non-crystalline InGaZnO4 formed by cooling at 3 kelvin per picosecond, Ga atom (bonded to 5 O; 3.26 Å from the defect) at an O vacancy holding two H (charge 0; as two H on metals; the missing O was bonded to 2 In, 1 Ga and 1 Zn; nearest metals Ga at 1.7 Å, Zn at 2.0 Å, In at 2.2 Å, In at 2.6 Å and Zn at 3.3 Å) by r2SCAN meta-GGA (remark: not checked against measurements; a learned potential made the glass; with the core hole its sign may differ) => initial-state Ga 1s binding-energy shift (relative to its element's mean in the defect-free film) 0.19 eV, initial-state Ga 1s binding-energy shift (relative to the same atom without the defect) -0.12 eV